Computed values

Compound; Space group; Functional; Result
IrGe (011) surface; Pnma; DFT (r2SCAN); surface energy 1.43 J/m2
WTaCuO7; P2_1; r2SCAN+rVV10; volume 11.7 Å³/atom
AlY3Sb4; Pmn2_1; r2SCAN+rVV10; formation energy -1.08 eV/atom
Fe2F7; R-3; r2SCAN+U; density 3.43 g/cm³
AlGa3O3; C2/m; DFT (r2SCAN); "density 5.29 g/cm³; energy above competing phases 141 meV/atom; cohesive energy 4.75 eV/atom; states at Fermi level 0.08 per eV per atom"
CrSrC2; P6_3/mmc; DFT (PBEsol); calculated band gap 0.00 eV
Ba2La2NiAs4; Fd-3m; DFT (r2SCAN); magnetic moment 0.00 μB/atom
Hf2InFeO6; Pca2_1; r2SCAN+U; "density 7.59 g/cm³; energy above competing phases 74 meV/atom"